Calculated properties

| Compound | Symmetry | Case | Theory | Remark | ΔEf [eV atom⁻¹] | measured |
|---|---|---|---|---|---|---|
| Cs2Sn2Cl3Br3 | P-4m2 | - | GGA-PBEsol | - | -1.4 | - |
| ZrSiS4 | R-3m | - | r²SCAN | - | -0.6 | - |
| RuPd2Pt3Si3 | Amm2 | - | revTPSS | doubtful: it includes the strain energy of another functional's geometry | -0.7 | - |
| Pb2ZrSnO6 | R3m | - | SevenNet-0 (machine-learned potential) | - | -2.0 | - |
| LaYS3 | P3m1 | - | GGA-PBEsol | - | -2.1 | - |
| TiWAl2 | P3m1 | - | PET-MAD-S 1.6 (machine-learned potential) | - | 0.0 | - |
| CuZnO2 | P4/mmm | - | GGA-PBE | - | -0.9 | - |
| Cd5Se4Te | I-4m2 | - | PBEsol+D3(BJ) | - | -0.4 | - |
| TaN | P6_3/mmc | - | SCAN | doubtful: it includes the strain energy of another functional's geometry | -1.0 | TaN (phase not stated): formation enthalpy = -58.2 kcal/mol (298 K) |
| ordered Ba0.5Sr0.5TiO3 | Amm2 | - | r²SCAN | - | -3.2 | - |
| B20 NiSi | P2_13 | - | GGA-PBE | - | -0.4 | NiSi (Pnma): formation enthalpy = -89.6 kJ/mol (298 K) |
| LiGe3P3 | Pmc2_1 | - | SevenNet-l3i5 (machine-learned potential) | - | -0.2 | - |
| Au2HgSiTe4 | I-42m | - | GGA-PBEsol | - | 0.0 | - |
| SnSiO4 | F-43m | - | r²SCAN | - | -2.2 | - |
| PdTaNbTe6 | - | sheet | r²SCAN | doubtful: it includes the strain energy of another functional's geometry | -0.4 | - |
| wurtzite AlSb | - | - | GGA-PBE | doubtful: it includes the strain energy of another functional's geometry | -0.2 | AlSb (cubic, F-43m): formation enthalpy = -50.2 kJ/mol (298 K) |
| CaCuOS | Cmcm | - | WC | - | -1.5 | - |
| FeGa2P3O12 | C2 | - | PBE+U | - | -2.5 | - |
| ScHf2Nb | Pmm2 | - | SevenNet-0 (machine-learned potential) | doubtful: it relaxed to a cell whose proportions differ from the given one's by over 8% | 0.1 | - |
| Bi4P | I4/mmm | - | MACE-MPA-0 (machine-learned potential) | - | 0.2 | - |
| ordered Sn1.5Ge1.5N4 | R3 | - | PET-OMAD-S (machine-learned potential) | - | 0.1 | - |
| ordered Ta0.5Nb0.5Te4 | P422 | - | LAK | - | -0.2 | - |
| In3O4Cl | P4/mmm | - | SCAN | doubtful: it includes the strain energy of another functional's geometry | -1.4 | - |
| ordered Li3SCl0.5I0.5 | P4/mmm | - | MACE-MPA-0 (machine-learned potential) | - | -1.3 | - |
| ZrRu2 | P6_3/mmc | - | GGA-PBEsol | - | -0.4 | - |
| ordered Ta0.5Nb0.5N | P4/mmm | - | GGA-PBEsol | - | -1.1 | - |
| IrCu3 | R-3m | - | SevenNet-0 (machine-learned potential) | - | 0.1 | - |
| KAu3S2 | C2/m | - | PET-MAD-S 1.6+D3(BJ) (machine-learned potential) | doubtful: it relaxed to a cell whose proportions differ from the given one's by over 8% | -0.4 | - |
| GaAlNSb | R3m | - | DFT-LDA | - | -0.2 | - |
| ordered In0.75Ga0.25Se | P3m1 | - | r2SCAN+D4 | doubtful: it includes the strain energy of another functional's geometry | -0.6 | - |
| CuInO2 | Pna2_1 | - | GGA-PBE | - | -0.9 | - |
| ordered AlAs0.75P0.25 | P-43m | - | GGA-PBE | - | -0.5 | - |